SiHCl2 adsorbed on Si-terminated IrSi(011) (axes b < a < c) precovered with 4.4 PF3 per nm², A = 1.57 nm² by rev-vdW-DF2 => shortest Si-Ir distance (adsorbate Si, surface Ir) 2.30 angstrom, shortest Si-Si bond length at the adsorbate/surface interface 2.58 angstrom, shortest H-Si distance (adsorbate H, surface Si) 1.75 angstrom, shortest Cl-Si distance (adsorbate Cl, surface Si) 2.46 angstrom, maximum Cl-Si bond length within the adsorbate 2.19 angstrom, adsorbate Si–H bond length 1.65 angstrom